With DFT-r2SCAN, we obtain for Pb5Se4Te (No. 166) (at p = 4 GPa) a frequency of the lowest Γ-point optical mode (negative values denote imaginary frequencies) of 35.97 cm^-1. Calculations on ZrNbSe4 (I-4m2) with PET-OMAD-S (machine-learned potential) yield a frequency of the lowest Γ-point optical mode (negative values denote imaginary frequencies) of 53.12 cm^-1. Calculations on LaPdMnGe2 (No. 119) (ε_biax = +2% in the (110) plane, all other strains zero) with DFT-HSE06 yield a frequency of the lowest Γ-point optical mode (negative values denote imaginary frequencies) of 74.63 cm^-1. Calculations on Rb2LaBiTe4 (P2/m) with DFT-r2SCAN yield a frequency of the lowest Γ-point optical mode (negative values denote imaginary frequencies) of 32.10 cm^-1, a relative permittivity εr (electronic contribution, averaged over directions) of 7.176 and a zero-frequency electronic refractive index (directional average) of 2.679. Calculations on Mg2CdZnTe4 (No. 115) with DFT-PBEsol yield a frequency of the lowest Γ-point optical mode (negative values denote imaginary frequencies) of 31.65 cm^-1, a relative permittivity εr (electronic contribution, averaged over directions) of 7.079, a direction-averaged lattice contribution to the thermal conductivity at 300 K of 4.856 W/m·K, a phonon thermal conductivity perpendicular to the c-axis at 300 K of 5.351 W/m·K, a c-axis component of the lattice thermal conductivity tensor at 300 K of 3.865 W/m·K and a mean phonon thermal conductivity κph at 300 K, excluding phonon-isotope scattering of 4.963 W/m·K. Calculations on K5H4Cl (Immm) (on the lattice of Rb5H4Cl) with DFT-PBEsol yield a frequency of the lowest Γ-point optical mode (negative values denote imaginary frequencies) of 32.87 cm^-1, a relative permittivity εr (electronic contribution, averaged over directions) of 2.631 and a zero-frequency electronic refractive index (directional average) of 1.622. Calculations on In2SbTe (P4/mmm) with PET-OMAD-S (machine-learned potential) yield a frequency of the lowest Γ-point optical mode (negative values denote imaginary frequencies) of 15.38 cm^-1. With DFT-PBEsol, we obtain for Au2MgSiO4 (No. 12) a frequency of the lowest Γ-point optical mode (negative values denote imaginary frequencies) of 74.83 cm^-1. Calculations on BaSrH3I (No. 12) (in the unit cell of BaSrH3Br) with DFT-PBEsol yield a frequency of the lowest Γ-point optical mode (negative values denote imaginary frequencies) of 57.25 cm^-1, a relative permittivity εr (electronic contribution, averaged over directions) of 5.204 and a zero-frequency electronic refractive index (directional average) of 2.281. With DFT-PBEsol, we obtain for ceria (CeO2) (ε_biax = -4.5% in the (110) plane, all other strains zero) a frequency of the lowest Γ-point optical mode (negative values denote imaginary frequencies) of 340.2 cm^-1, a relative permittivity εr (electronic contribution, averaged over directions) of 7.469 and a zero-frequency electronic refractive index (directional average) of 2.733. Measurements on unstrained CeO2 (fluorite, Fm-3m) find an electronic permittivity of 5.31 and a refractive index of 2.2 (infrared). Calculations on Al4AsTe3 (No. 139) with HISS yield a frequency of the lowest Γ-point optical mode (negative values denote imaginary frequencies) of -79.74 cm^-1. Calculations on MgIrAgIn (No. 216) with DFT-HSE06 yield a frequency of the lowest Γ-point optical mode (negative values denote imaginary frequencies) of 92.27 cm^-1. Calculations on Ge2Se3 (R-3) with r2SCAN+rVV10 yield a frequency of the lowest Γ-point optical mode (negative values denote imaginary frequencies) of 44.83 cm^-1. With DFT-r2SCAN, we obtain for NbRhGe (F-43m) a frequency of the lowest Γ-point optical mode (negative values denote imaginary frequencies) of 201.7 cm^-1, a direction-averaged lattice contribution to the thermal conductivity at 300 K of 34.80 W/m·K and a mean phonon thermal conductivity κph at 300 K, excluding phonon-isotope scattering of 37.81 W/m·K. With PET-OMAD-S (machine-learned potential), we obtain for Cu4As (No. 87) (-2.4% strain applied along the [110] axis) a frequency of the lowest Γ-point optical mode (negative values denote imaginary frequencies) of 105.7 cm^-1. Calculations on HfTaNbC3 (No. 156) with DFT-PBEsol yield a frequency of the lowest Γ-point optical mode (negative values denote imaginary frequencies) of 112.2 cm^-1, an e-ph resistivity at 300 K (I ∥ ab) of 19.00 uOhm cm, a ρph(300 K) along c of 19.49 uOhm cm, an electron-phonon coupling constant λ of 0.561 and an electron mean free path (EMFP) at 300 K of 6.000 nm. With DFT-PBEsol, we obtain for SiN3Cl (P21/m) a frequency of the lowest Γ-point optical mode (negative values denote imaginary frequencies) of 31.07 cm^-1, a relative permittivity εr (electronic contribution, averaged over directions) of 3.627 and a zero-frequency electronic refractive index (directional average) of 1.904. Calculations on InGa3PAs3 (No. 156) with PET-OMAD-S (machine-learned potential) yield a frequency of the lowest Γ-point optical mode (negative values denote imaginary frequencies) of 38.41 cm^-1. Calculations on NbAs (niobium arsenide) (No. 109) with DFT-PBEsol yield a frequency of the lowest Γ-point optical mode (negative values denote imaginary frequencies) of 149.7 cm^-1. With r2SCAN+D3(BJ), we obtain for W3MoS5Se3 (No. 156) (+1.6% [11-20] uniaxial strain, lateral dimensions fixed) a frequency of the lowest Γ-point optical mode (negative values denote imaginary frequencies) of 15.87 cm^-1. Calculations on Pt3Cd (No. 221) (-1.6% (001) biaxial strain) with DFT (LDA) yield a frequency of the lowest Γ-point optical mode (negative values denote imaginary frequencies) of 117.9 cm^-1. With HISS, we obtain for WVC2 (No. 25) a frequency of the lowest Γ-point optical mode (negative values denote imaginary frequencies) of 192.3 cm^-1. Calculations on CdZn4S5 (No. 160) (in the unit cell of CdZn4Se5) with Stillinger-Weber (force field) yield a frequency of the lowest Γ-point optical mode (negative values denote imaginary frequencies) of 55.33 cm^-1. With DFT-r2SCAN, we obtain for BaLa2SnO6 (No. 146) (-1.5% strain applied along the [0001] axis) a frequency of the lowest Γ-point optical mode (negative values denote imaginary frequencies) of 86.79 cm^-1, a relative permittivity εr (electronic contribution, averaged over directions) of 4.046, a zero-frequency electronic refractive index (directional average) of 2.011 and a Δn (ne − no) of -0.076. Calculations on La6As2SbBi3 (C2/m) with PET-MAD-S 1.6 (machine-learned potential) yield a frequency of the lowest Γ-point optical mode (negative values denote imaginary frequencies) of 46.08 cm^-1. Calculations on Mg3Zr4Al (No. 123) with MACE-MPA-0 (machine-learned potential) yield a frequency of the lowest Γ-point optical mode (negative values denote imaginary frequencies) of 85.32 cm^-1. With HSE06+D3(BJ), we obtain for ZrSe3 (P21/m) (+2% uniaxial strain along [010]) a frequency of the lowest Γ-point optical mode (negative values denote imaginary frequencies) of 48.77 cm^-1. Calculations on CsNaZnO2 (C2/c) with DFT-r2SCAN yield a frequency of the lowest Γ-point optical mode (negative values denote imaginary frequencies) of 56.58 cm^-1. Calculations on C15 TaV2 (-0.8% (111) biaxial strain) with DFT-HSE06 yield a frequency of the lowest Γ-point optical mode (negative values denote imaginary frequencies) of 91.34 cm^-1. With vdW-DF3-opt1, we obtain for ZrTe (zirconium monotelluride) (No. 129) (ε_biax = +2.4% in the (001) plane, all other strains zero) (remark: doubtful) a frequency of the lowest Γ-point optical mode (negative values denote imaginary frequencies) of 42.31 cm^-1. With DFT-r2SCAN, we obtain for LaScNi2Sn2 (No. 164) (at p = 2 GPa) a frequency of the lowest Γ-point optical mode (negative values denote imaginary frequencies) of 93.71 cm^-1. With DFT-PBEsol, we obtain for Zr6CuSi2 (P-62m) a frequency of the lowest Γ-point optical mode (negative values denote imaginary frequencies) of 116.2 cm^-1, an e-ph resistivity at 300 K (I ∥ ab) of 122.3 uOhm cm, a ρph(300 K) along c of 48.63 uOhm cm, an electron-phonon coupling constant λ of 0.550 and an electron mean free path (EMFP) at 300 K of 2.191 nm.